Calculations on Mg2Ta2O7 (No. 12) with DFT-r2SCAN (remark: without LO-TO splitting) yield a maximum zone-center phonon frequency (no LO-TO splitting) of 958 1/cm.
Calculations on Sc2IrO6 (P42/mnm) with DFT-r2SCAN yield a modulus of rigidity (G) of 77 GPa and a modulus of elasticity of 205 GPa.
Calculations on the Rb2TiTeS2(111) surface (No. 63) with r2SCAN+rVV10 yield a surface energy per unit area of 0.32 J/m2.
With DFT-r2SCAN, we obtain for MnCo2Ga4 (No. 166) a magnetic moment of 0.00 μB/atom.
Calculations on CsCuHfSe3 (No. 63) with DFT-r2SCAN yield a heat of formation of -1.31 eV/atom.
Calculations on Zn2TeSe (No. 156) with r2SCAN+rVV10 yield a modulus of rigidity (G) of 26 GPa and a modulus of elasticity of 69 GPa.
Calculations on MgFe2 (Fd-3m) with DFT-r2SCAN yield a max. atomic moment of 2.73 μ_B, a magnetization of 1.34 T, an abs((N_↑ − N_↓)/(N_↑ + N_↓)) at EF of 59 % and an energy by which FM order is favored over the best competing order of 40 meV per magnetic atom.
Calculations on Sc4AsS2 (No. 63) with DFT-r2SCAN yield a ρ_calc of 3.94 g cm⁻³, an energy relative to competing phases of 11 meV/atom, a crystal binding energy relative to isolated atoms of 5.23 eV/atom and a N(EF) of 0.54 per eV per atom.